Crystal & Space group & Theory & Energy of formation [eV/atom] \\
\hline
triclinic CsLi2OsCl8 & P-1 & r²SCAN+rVV10 & -1.43 \\
hexagonal SrNi3Zn2 & P6/mmm & r2SCAN & -0.19 \\
SrAcVO4 & I4mm & r²SCAN+U & -3.20 \\
C24H16N8O12 & P-1 & r²SCAN+rVV10 & -0.15 \\
K2MnU2Se6 & C2/m & r²SCAN+rVV10 & -1.44 \\
rhombohedral Y4Ru2Zn & R-3m & r2SCAN & -0.31 \\
monoclinic Li3Mg2RhO6 & C2/m & r2SCAN & -2.05 \\
tetragonal Sc3Rh2Ag & P4/mmm & r2SCAN & -0.80 \\
tetragonal Mg4PtAu & P4/mmm & r2SCAN & -0.55 \\
cubic ScZrPdPt & F-43m & r2SCAN & -0.97 \\
monoclinic KLa2TaO6 & C2/m & r2SCAN & -3.35 \\
orthorhombic Li2BaSbH & Cmcm & r2SCAN & -0.85 \\
TeSe3O9 & Cc & r2SCAN & -0.68 \\
orthorhombic Cu2AsS3 & Cmc21 & r2SCAN & -0.23 \\
trigonal KScCr2O8 & P-3m1 & r2SCAN & -2.37 \\
Sr4Cu6F19 & I23 & r2SCAN & -2.77 \\